Simulation summary

| Compound | Symmetry | Theory | Result | observed |
|---|---|---|---|---|
| Be16Ge15SbAs32 | P-4, tetragonal | r2SCANh | mass per unit volume 4.92 g cm⁻³; energy above the lowest-energy combination of other phases 22 meV atom⁻¹ | - |
| Y2SrSe4 | Pnma, orthorhombic | r2SCAN+rVV10 | mass per unit volume 5.01 g cm⁻³; energy above the lowest-energy combination of other phases -34 meV atom⁻¹; cohesive energy E_c 5.34 eV atom⁻¹ | density = 5 g/cm³ (CaFe2O4 type, X-ray density) |
| Sc2Te3 | Fddd | r2SCAN | mass per unit volume 5.17 g cm⁻³; energy above the lowest-energy combination of other phases -52 meV atom⁻¹; cohesive energy E_c 4.42 eV atom⁻¹ | Sc2Te3 (hexagonal): density = 5.29 g/cm³ (298 K); Sc2Te3 (phase not stated): cohesive energy = 4.38 eV per atom (heats of formation) |
| YAlSe3 | Pm | r2SCAN+rVV10 | mass per unit volume 4.22 g cm⁻³; energy above the lowest-energy combination of other phases 25 meV atom⁻¹; cohesive energy E_c 4.81 eV atom⁻¹ | - |
| Mo7Ca8Ba8PoF56 | P1, triclinic | r2SCAN+U | mass per unit volume 4.57 g cm⁻³; energy above the lowest-energy combination of other phases 51 meV atom⁻¹ | - |
| NaSr7Ag8As8O32 | Cm, monoclinic | HSE06 | mass per unit volume 5.14 g cm⁻³; energy above the lowest-energy combination of other phases 30 meV atom⁻¹ | - |
| Pd8Fe | I4/mmm, tetragonal | r2SCAN | mass per unit volume 11.40 g cm⁻³; energy above the lowest-energy combination of other phases -7 meV atom⁻¹; cohesive energy E_c 4.27 eV atom⁻¹; DOS(E_F) 0.76 per eV per atom | - |
| Nb2ScB6 | P6/mmm, hexagonal | r2SCAN+rVV10 | mass per unit volume 5.81 g cm⁻³; energy above the lowest-energy combination of other phases 19 meV atom⁻¹; cohesive energy E_c 7.07 eV atom⁻¹; DOS(E_F) 0.21 per eV per atom | - |